{"formula": "Zr20Pd3Ge9", "sg": "P63/mcm, no. 193", "xc": "r2SCAN", "density [g/cc]": 7.30, "formation energy with respect to competing phases [meV per atom]": 43, "cohesion energy [eV/atom]": 5.79, "N(EF) [per eV per atom]": 0.62}
{"formula": "ZrZnGa2", "sg": "I4/mmm, no. 139", "xc": "r2SCAN", "density [g/cc]": 7.28, "formation energy with respect to competing phases [meV per atom]": 57, "cohesion energy [eV/atom]": 3.68, "N(EF) [per eV per atom]": 0.32}
{"formula": "La8Mg3AgSi8", "sg": "P4/m, no. 83", "xc": "r2SCAN", "density [g/cc]": 4.97, "formation energy with respect to competing phases [meV per atom]": 23, "cohesion energy [eV/atom]": 4.53, "N(EF) [per eV per atom]": 0.36}
{"formula": "Pr4YAu2Bi", "sg": "I4/mcm, no. 140", "xc": "r2SCAN+rVV10", "density [g/cc]": 8.91, "formation energy with respect to competing phases [meV per atom]": 12, "N(EF) [per eV per atom]": 0.62}
{"formula": "CuPtTe", "sg": "P-3m1", "xc": "r2SCAN+D4", "density [g/cc]": 11.32, "formation energy with respect to competing phases [meV per atom]": 110, "N(EF) [per eV per atom]": 0.44}
{"formula": "ThCo3", "sg": "R-3m, no. 166", "xc": "r2SCAN", "density [g/cc]": 11.17, "formation energy with respect to competing phases [meV per atom]": 52, "cohesion energy [eV/atom]": 5.08, "N(EF) [per eV per atom]": 0.70}
{"formula": "MgUO2Cl4", "sg": "C2/m, no. 12", "xc": "r2SCAN+rVV10", "density [g/cc]": 4.16, "formation energy with respect to competing phases [meV per atom]": -5, "cohesion energy [eV/atom]": 4.84}
{"formula": "Li19Zr9CN17", "sg": "Cm", "xc": "r2SCAN", "density [g/cc]": 4.34, "cohesion energy [eV/atom]": 4.90}
{"formula": "wurtzite InN", "sg": "P63mc, no. 186", "xc": "r2SCAN", "density [g/cc]": 6.86, "cohesion energy [eV/atom]": 3.69, "experiment": "density = 6.81 g/cm³ (298 K), cohesive energy = 3.98 eV per atom (wurtzite)"}
{"formula": "Cu2CdSiSe2S2", "sg": "C2, no. 5", "xc": "r2SCAN", "density [g/cc]": 4.93, "formation energy with respect to competing phases [meV per atom]": 12, "cohesion energy [eV/atom]": 3.61}
{"formula": "Fe3As2", "sg": "C2/m, no. 12", "xc": "r2SCAN", "density [g/cc]": 7.65, "formation energy with respect to competing phases [meV per atom]": 63, "cohesion energy [eV/atom]": 3.97, "N(EF) [per eV per atom]": 0.44}
{"formula": "HfGe2", "sg": "Immm", "xc": "r2SCAN", "density [g/cc]": 9.92, "cohesion energy [eV/atom]": 5.10, "N(EF) [per eV per atom]": 0.286}
{"formula": "MnIr3Ga2", "sg": "Immm, no. 71", "xc": "r2SCAN", "density [g/cc]": 15.39, "formation energy with respect to competing phases [meV per atom]": -3, "cohesion energy [eV/atom]": 5.55, "N(EF) [per eV per atom]": 0.23}
{"formula": "Zr3N4", "sg": "Cmcm", "xc": "r2SCAN", "density [g/cc]": 6.38, "formation energy with respect to competing phases [meV per atom]": 31, "cohesion energy [eV/atom]": 6.95, "experiment": "Zr3N4 (phase not stated): density = 5.9 g/cm³"}
{"formula": "SnTe", "sg": "I4/m, no. 87", "xc": "r2SCAN+rVV10", "density [g/cc]": 6.03, "formation energy with respect to competing phases [meV per atom]": 58, "cohesion energy [eV/atom]": 3.21, "experiment": "SnTe (Fm-3m): density = 6.445 g/cm³ (single crystal, 300 K), cohesive energy = 568 kJ/mol, or 2.94 eV per atom (heats of formation)"}
{"formula": "CaY7B16", "sg": "P6/mmm", "xc": "r2SCAN", "density [g/cc]": 4.76, "formation energy with respect to competing phases [meV per atom]": 58, "cohesion energy [eV/atom]": 5.98, "N(EF) [per eV per atom]": 0.31}
{"formula": "TaNb2N3", "sg": "P-62m, no. 189", "xc": "r2SCAN", "density [g/cc]": 10.44, "formation energy with respect to competing phases [meV per atom]": 10, "cohesion energy [eV/atom]": 7.20, "N(EF) [per eV per atom]": 0.04}
{"formula": "B19 MoPt", "xc": "r2SCAN", "density [g/cc]": 15.97, "formation energy with respect to competing phases [meV per atom]": -58, "cohesion energy [eV/atom]": 5.98, "N(EF) [per eV per atom]": 0.69, "experiment": "MoPt (phase not stated): density = 15.7 g/cm³ (approximate)"}
{"formula": "CdGeN2", "sg": "I-42d, no. 122", "xc": "r2SCAN", "density [g/cc]": 6.78, "formation energy with respect to competing phases [meV per atom]": 10, "cohesion energy [eV/atom]": 3.73}
{"formula": "KPt2Sn", "sg": "Pmmn", "xc": "r2SCAN", "density [g/cc]": 8.58, "formation energy with respect to competing phases [meV per atom]": 56, "cohesion energy [eV/atom]": 4.27, "N(EF) [per eV per atom]": 0.33}
{"formula": "Nb3Ni11TlSb2", "sg": "P4/mmm, no. 123", "xc": "r2SCAN", "density [g/cc]": 8.91, "formation energy with respect to competing phases [meV per atom]": 47, "cohesion energy [eV/atom]": 4.78, "N(EF) [per eV per atom]": 0.40}
{"formula": "NaRhIrP", "sg": "Cmcm, no. 63", "xc": "PBEsol", "density [g/cc]": 8.73, "formation energy with respect to competing phases [meV per atom]": 200, "N(EF) [per eV per atom]": 0.59}
{"formula": "β-MoSi2", "sg": "P6222", "case": "no spin", "xc": "r2SCAN", "density [g/cc]": 6.33, "cohesion energy [eV/atom]": 5.43, "experiment": "MoSi2 (C40, hexagonal, P6222): density = 6.29 g/cm³ (X-ray)"}
{"formula": "NiTi7O16", "sg": "P-4m2, no. 115", "xc": "r2SCAN", "density [g/cc]": 4.00, "cohesion energy [eV/atom]": 6.43, "N(EF) [per eV per atom]": 0.014}